Calculated properties

| Formula | Case | Theory | Remark | Result |
|---|---|---|---|---|
| InP(110)-supported In_4 cluster (bare support) | unreacted with the surface | r2SCAN+rVV10 | this method missed its lab check; the heaped form may be barely stable, or a saddle; the flat form isn't level | ΔE(upright or heaped − flat-lying) 1.00 eV |
| LaF3(0001) | reaction La* + 3 F* + 3 Hdmae(g) → La vacancy + La(dmae)3(g) + 3 HF(g) (dmae = 2-dimethylaminoethoxide) at a top La atom (originally bonded to 9 F), 1.33 nm² cell | HSE06-D3(BJ)//r2SCAN+rVV10 | r2SCAN+rVV10 missed its lab check on which materials etch | overall reaction energy, normalised to the number of atoms removed 6.38 eV |